Calculated properties

Pt₄Se₅STe₂ (P1) by HSE06+D3(BJ) (remark: doubtful: it includes the strain energy of another functional's geometry) => enthalpy of mixing ΔH_mix from the Cm end members Pt₂Se₃Te and Pt₂S₃Te 7.116 meV atom⁻¹